DFT results

1. PtSeSO8 (Cm), -1.6% biaxial strain in the (010) plane: r²SCAN+D3(BJ) lattice constant a 9.608 Å, lattice constant b 6.892 Å, lattice constant c 4.579 Å, density 4.845 g/cm³, mean distance to the nearest neighbour 1.606 Å, shortest distance from O to its first shell of neighbours 1.415 Å
2. YAg$_{2}$Si$_{2}$ (I4/mmm): DFT (PBEsol) (remark: without LO-TO splitting) highest zone-center phonon 491 cm-1